Q: What does DFT-HSE06 give for Bi2In3Ba [#12]?
A: The density of states within about 0.4 eV of the Fermi level is 0.330 states/eV per atom.

Q: What does vdW-DF2 give for chlorine on the oxygen site (6-fold site) in lanthanum cuprate [#64] (site fraction 1/16)?
A: The density of states within about 0.4 eV of the Fermi level is 0.137 states/eV per atom.

Q: What does r2SCAN+rVV10 give for a neutral missing chromium atom (8-fold site) in Al4Cr3 [#139] (35-atom simulation cell)?
A: The density of states within about 0.4 eV of the Fermi level is 0.470 states/eV per atom, the spin polarisation near the Fermi level is -18.35 %, the net spin moment of the cell is 9.071 μB and the largest spin moment on one atom is 2.448 μB.

Task: estimate the DFT-HSE06 result for Sn substituting for In (6-fold site) in In3S4 [I41/amd] (1 in 12) (remark: doubtful: this method may have relaxed the cell to another structure than the given one).
Answer: density of states within about 0.4 eV of the Fermi level 0.136 states/eV per atom

Task: estimate the DFT-r2SCAN result for scandium on the indium site in InPd5Se [#123] (site fraction 1/4).
Answer: density of states within about 0.4 eV of the Fermi level 0.399 states/eV per atom

Q: What does DFT-PBEsol give for Y2PTe [#160]?
A: The density of states within about 0.4 eV of the Fermi level is 0.428 states/eV per atom.

Q: What does DFT-r2SCAN give for Ga2ScY2 [#127]?
A: The density of states within about 0.4 eV of the Fermi level is 0.878 states/eV per atom.

Q: What does DFT-HSE06 give for gold on the copper site in L12 Cu3Pd (doped with 16.7% gold)?
A: The density of states within about 0.4 eV of the Fermi level is 0.211 states/eV per atom.

Task: estimate the r2SCAN+rVV10 result for Fe substituting for Ni in Rh7Ni2 [P-31m] (1 in 6).
Answer: density of states within about 0.4 eV of the Fermi level 1.282 states/eV per atom, spin polarisation near the Fermi level 2.51 %, net spin moment of the cell 13.35 μB and largest spin moment on one atom 3.337 μB

Q: What does DFT-PBEsol give for ScRh2CoB [P4/mmm]?
A: The density of states within about 0.4 eV of the Fermi level is 0.551 states/eV per atom, the spin polarisation near the Fermi level is -40.97 % and the largest spin moment on one atom is 0.797 μB.

Q: What does DFT-r2SCAN give for Ga substituting for In in AuInSn [F-43m] (1 in 8) (remark: doubtful)?
A: The density of states within about 0.4 eV of the Fermi level is 0.294 states/eV per atom.

Task: estimate the DFT-HSE06 result for LuNi4Cd [F-43m].
Answer: density of states within about 0.4 eV of the Fermi level 0.453 states/eV per atom

Q: What does DFT-PBEsol give for cadmium on the palladium site (next to 12 Pd) in Pd7Ti [#12] (site fraction 1/28) (remark: doubtful: it relaxed to a cell whose proportions differ from the given one's by over 8%)?
A: The density of states within about 0.4 eV of the Fermi level is 0.813 states/eV per atom.

Q: What does optB88-vdW give for Ti10Sn7 [P-31m]?
A: The density of states within about 0.4 eV of the Fermi level is 0.918 states/eV per atom.

Q: What does DFT-PBEsol give for Zr substituting for Sc (3-fold site) in Sc4InN3 [P63/mmc] (1 in 24)?
A: The density of states within about 0.4 eV of the Fermi level is 0.270 states/eV per atom.

Task: estimate the DFT-r2SCAN result for Sc7Si2Te2 [#44].
Answer: density of states within about 0.4 eV of the Fermi level 0.887 states/eV per atom

Q: What does DFT-r2SCAN give for Mn4HfP2 [#136]?
A: The density of states within about 0.4 eV of the Fermi level is 0.869 states/eV per atom, the shear modulus (Hill average) is 113.5 GPa, the Young's modulus (Hill average) is 297.3 GPa, the elastic constant C11 is 357.0 GPa, the elastic constant C12 is 221.9 GPa and the elastic constant C13 is 184.7 GPa.

Q: What does DFT-r2SCAN give for neutral interstitial lithium in Zr6Ba2O13 [#12] (42-atom simulation cell)?
A: The density of states within about 0.4 eV of the Fermi level is 0.230 states/eV per atom.

Task: estimate the DFT-r2SCAN result for rhodium on the cobalt site in Co3Si [#194] (site fraction 1/18).
Answer: density of states within about 0.4 eV of the Fermi level 1.056 states/eV per atom

Task: estimate the r2SCAN+SOC result for strontium on the calcium site (12-fold site) in CuCa3 [#123] (site fraction 1/24).
Answer: density of states within about 0.4 eV of the Fermi level 0.878 states/eV per atom

Q: What does DFT-PBEsol give for ruthenium monoboride [#187]?
A: The density of states within about 0.4 eV of the Fermi level is 0.299 states/eV per atom.

Q: What does TM give for chlorine on the selenium site (site 2 of 2) in La4SbSe3 [#47] (site fraction 1/12)?
A: The density of states within about 0.4 eV of the Fermi level is 0.590 states/eV per atom.

Task: estimate the DFT-HSE06 result for HgCdCa2Ge2 [#115].
Answer: density of states within about 0.4 eV of the Fermi level 0.181 states/eV per atom

Task: estimate the r2SCAN+SOC result for In3GaZn8La3 [#2] (intermediate pair).
Answer: density of states within about 0.4 eV of the Fermi level 0.388 states/eV per atom